First-principles data

formula	space group	case	functional	remark	result
cubic MoNiSi(110) surface	#216	slab thickness = 9.9 Å	r2SCAN meta-GGA	-	DOS near EF (about ±0.2 eV) 0.754 states/eV per atom; spin polarization near the Fermi level 67.05 %; maximum local spin moment 1.031 Bohr magnetons
CuO	P42/mmc	(101) surface, 5.1 Å film	DFT (PBE)	-	DOS near EF (about ±0.2 eV) 0.718 states/eV per atom
tetragonal CaAgCoAs2	#119	-	DFT (PBEsol)	not the ground state	DOS near EF (about ±0.2 eV) 0.751 states/eV per atom; spin polarization near the Fermi level -49.51 %; maximum local spin moment 0.841 Bohr magnetons
hcp Al	-	-	DFT (PBEsol)	-	DOS near EF (about ±0.2 eV) 0.410 states/eV per atom; ⟨vF⟩ 15.03 10⁵ m/s
Mg3Lu	Pm-3m	(111) surface, 10.4 Å film	DFT-LDA	-	DOS near EF (about ±0.2 eV) 0.810 states/eV per atom
hexagonal AlV(11-20) surface	#187	slab thickness = 6.8 Å	DFT (PBEsol)	-	DOS near EF (about ±0.2 eV) 1.070 states/eV per atom
CsCl-type AuMg(110) surface	-	slab thickness = 13.8 Å	DFT (PBEsol)	-	DOS near EF (about ±0.2 eV) 0.291 states/eV per atom
orthorhombic Ti3Sn(001) surface	-	slab thickness = 4.7 Å	DFT (PBE)	-	DOS near EF (about ±0.2 eV) 1.995 states/eV per atom
RhCuAl4	I422	-	DFT (PBE)	-	DOS near EF (about ±0.2 eV) 0.378 states/eV per atom
BeGeAs2	R3m	(11-20) surface, 5.7 Å film	DFT-LDA	-	DOS near EF (about ±0.2 eV) 0.256 states/eV per atom
MoPt2-type VPt2	-	-	r2SCAN meta-GGA	-	DOS near EF (about ±0.2 eV) 0.670 states/eV per atom; ⟨vF⟩ 4.779 10⁵ m/s
orthorhombic PdNiGeSi(110) surface	#25	slab thickness = 4.6 Å	r2SCAN meta-GGA	-	DOS near EF (about ±0.2 eV) 0.272 states/eV per atom